Y2ZnIn (space group P4/mmm) | HSE06 hybrid DFT | lowest Γ-point phonon frequency excluding acoustic modes (imaginary reported as negative) 103.3 1/cm
monoclinic Al₂In₂N₃P (space group Cm), +1% uniaxial strain along [001] | r2SCAN+D3(BJ)-ATM | strain energy 0.797 meV/atom | uniaxial normal stress (compression negative) 1.712 GPa
tetragonal CsLiMnTe₂ (space group I-4m2), +1.6% biaxial strain in the (001) plane, other dimensions held | HSEsol (remark: not the ground state) | lowest Γ-point phonon frequency excluding acoustic modes (imaginary reported as negative) 45.23 1/cm
trigonal KRbSeTe (space group P3m1) | AFQMC | E_coh per atom 2.711 eV/atom
cubic PtSiTi (space group F-43m), +1% biaxial strain in the (001) plane | DFT (PBEsol) (remark: without LO-TO splitting) | highest phonon wavenumber at q = 0 (without LO–TO splitting) 302 1/cm
rhombohedral Cl₃Mo (space group R-3c) | DFT (PBEsol) (remark: not the ground state; doubtful: two programs disagree under PBEsol) | largest single-site spin moment (m_max) 2.166 μB
rock-salt VC (space group Fm-3m) | rVV10 (remark: without LO-TO splitting) | highest phonon wavenumber at q = 0 (without LO–TO splitting) 517 1/cm
In4SbPBi2 (space group I-4) | r2SCAN+rVV10 | average volume per atom 33.5 Å³/atom
hexagonal Ge₂Mg₃PtZn₃ (space group P-62m) | r2SCAN meta-GGA | ρ(300 K) 14.1 μΩ cm
rhombohedral Sb₂Se₂Te (space group R3m) | r2SCAN+rVV10 | computed band-gap energy 0.51 eV
trigonal BaBiO₆P (space group P312) | DFT (PBEsol) (remark: without LO-TO splitting) | highest phonon wavenumber at q = 0 (without LO–TO splitting) 694 1/cm
orthorhombic CNTaW (space group Pmm2) | DFT (PBEsol) | density of states within about 0.2 eV of the Fermi energy 0.085 states/eV per atom | G_VRH 273.1 GPa | Young's modulus E in the Hill approximation 662.0 GPa | isotropically averaged Drude plasma energy 1.939 eV | direction-averaged resistivity scaling figure of merit (ρ0λ) 59.26 10⁻¹⁶ Ω m² | νH 0.212
trigonal Al₂As₃B (space group P3m1), at 3 GPa | r2SCAN meta-GGA | average volume per atom 19.3 Å³/atom
trigonal C₆Si₅Sn (space group P3m1) | r2SCAN meta-GGA | elastic tensor component C13 55.00 GPa | elastic tensor component C33 527.9 GPa | elastic tensor component C44 139.9 GPa | νH 0.177 | calculated Vickers hardness (empirical relation) 25.58 GPa | polycrystalline longitudinal elastic wave velocity vl 10.28 km/s
MgCd4S5 (space group R3m), -1.2% biaxial strain in the (11-20) plane | HSE06 hybrid DFT | average volume per atom 24.6 Å³/atom
Zn5CdS4Te2 (space group Cm) | PBEsol+D3(BJ) (remark: doubtful: it includes the strain energy of another functional's geometry) | ΔHf -0.59 eV/atom
rhombohedral As₄B₂Ga₃N (space group R3m), on the lattice of Ga3B2NP4 | HSE06 hybrid DFT | density of states within about 0.2 eV of the Fermi energy 0.031 states/eV per atom
orthorhombic Cu₃Hf₃Mo₂Ti₃W (space group Imm2) | PET-MAD-S 1.6 (machine-learned potential) | vt (polycrystal) 2.294 km/s | θD from elastic constants 303.0 K
Sn2GeSi (space group R3m), -1.5% biaxial strain in the (0001) plane | GW (G0W0 from r2SCAN) (remark: doubtful) | computed smallest direct gap 0.734 eV
cubic LiNiScSi (space group F-43m), +2.4% biaxial strain in the (001) plane | Hartree-Fock (remark: without LO-TO splitting) | highest phonon wavenumber at q = 0 (without LO–TO splitting) 423 1/cm
orthorhombic Ba₂FeO₃ (space group Immm) | HSE06 hybrid DFT (remark: doubtful) | lowest Γ-point phonon frequency excluding acoustic modes (imaginary reported as negative) 75.12 1/cm
trigonal Al₃AsN₂ (space group P3m1) | r2SCAN meta-GGA (remark: without LO-TO splitting) | highest phonon wavenumber at q = 0 (without LO–TO splitting) 712 1/cm
monoclinic Cd₄HgMgSe₅Te (space group Cm) | WC | directionally averaged hole effective mass (harmonic mean) 0.121 m_0
rhombohedral Al₂B₅N₆P (space group R3m), +3% biaxial strain in the (0001) plane | r2SCAN meta-GGA | unit-cell edge length a 2.910 Å | lattice parameter c 48.27 Å | mass density 3.139 g/cm^3 | ⟨dNN⟩ 1.645 Å | shortest P nearest-neighbour distance 1.853 Å | maximum first-shell bond length around phosphorus 1.950 Å
tetragonal IrSi₂Ti₂ (space group P4/mbm) | DFT (PBEsol) | average volume per atom 14.4 Å³/atom
orthorhombic As₂BGa₂Sb (space group Imm2) | r2SCAN meta-GGA | average volume per atom 21.1 Å³/atom
tetragonal BCo₂ScSi (space group I4mm) | TM | average volume per atom 11.5 Å³/atom
rhombohedral BaInPdZn (space group R3m) | DFT-LDA (remark: doubtful: it includes the strain energy of another functional's geometry) | ΔHf -0.45 eV/atom
MgGa2GeN4 (space group I-42m) | DFT (PBEsol) | ε(0) 9.8
rhombohedral Al₆O₁₂Te (space group R-3) | HSEsol | computed band-gap energy 5.83 eV
zinc-blende AlP, +1.5% shear strain between [110] and [001] | r2SCAN meta-GGA | ⟨dNN⟩ 2.365 Å | shortest P nearest-neighbour distance 2.365 Å | maximum first-shell bond length around phosphorus 2.380 Å
La2Ni3Ge (space group P-6m2), -0.5% biaxial strain in the (0001) plane | r2SCAN meta-GGA | average volume per atom 20.0 Å³/atom